Simulation summary

| Compound | Method | Remark | Segregation energy referenced to the solute's lowest-energy site in bulk Cu (negative values favor segregation) [eV] |
|---|---|---|---|
| manganese diffusion along the Σ=5 (001) twist boundary of face-centred cubic Cu | r²SCAN | this method missed its lab check; may depend on the cell's width | -0.24 |